DFT results

Al2Cs2O7Sb2 (10-11) surface (P-3m1), 8.7 Å film by r2SCAN -> surface energy 0.78 J/m²
Ca2IrMg3 (10-10) surface (P6_3/mmc), 5.1 Å film by PET-OMat-S (machine-learned potential) -> surface energy 0.59 J/m²
w-InN (10-10) surface, 12.3 Å film by LDA (remark: doubtful: it includes the strain energy of another functional's geometry) -> surface energy 1.45 J/m²
In2Pd3Sb (100) surface (Cmcm), 12.2 Å film by r2SCAN+SOC (remark: doubtful: it includes the strain energy of another functional's geometry) -> surface energy 1.07 J/m²